With r2SCAN+U, we obtain for Na₂NiAsO₇C (P2₁/m, No. 11) a magnetization of 0.076 T.
Calculations on PdCu₅Y₂Ba₄O₁₄ (Fmmm, No. 69) with DFT-r2SCAN yield a magnetization of 0.026 T and a spin polarization at the Fermi level of -49 %.
With DFT-r2SCAN, we obtain for ReEu₆O₁₂ (R3̄, No. 148) a magnetization of 1.56 T and a spin polarization at the Fermi level of 100 %.
With r2SCAN+U, we obtain for IrAlMnO₆ (P3̄1c, No. 163) a magnetization of 0.14 T and a spin polarization at the Fermi level of 97 %.
With DFT-r2SCAN, we obtain for RuMgAc₂O₆ (Fm3̄m, No. 225) a magnetization of 0.18 T.
With DFT-r2SCAN, we obtain for inverse Heusler GaNiMn₂ (F4̄3m, No. 216) a magnetization of 0.095 T and a spin polarization at the Fermi level of -2 %.
Calculations on NpMnKO₆ (P312, No. 149) with r2SCAN+U yield a magnetization of 0.25 T.
Calculations on Mg₅Y₄ (I4/mmm, No. 139) with DFT-r2SCAN yield a magnetization of 0.045 T and a spin polarization at the Fermi level of 34 %.